{"formula": "AlIn2P2As", "sg": "Cm, #8", "case": "-1% [010] uniaxial strain", "xc": "DFT-PBEsol", "a-axis length [Å]": 13.62, "unit-cell parameter b [Å]": 4.059, "unit cell dimension c [Å]": 5.831, "mass density [g/cm³]": 4.479, "average nearest-neighbor distance [Å]": 2.442, "shortest Al–X distance (X in the first shell) [Å]": 2.360}